Computed values

Task: estimate the DFT-PBE result for CsRb2Ga9 in I-4m2.
Answer: ρ 4.833 g/cm³, mean nearest-neighbor separation 2.869 Å, unit cell dimension a 6.436 Å, lattice parameter c 15.45 Å, mean separation ⟨d⟩ between rubidium and its 16 closest neighbors 3.818 Å and mean separation ⟨d⟩ between cesium and its 16 closest neighbors 3.798 Å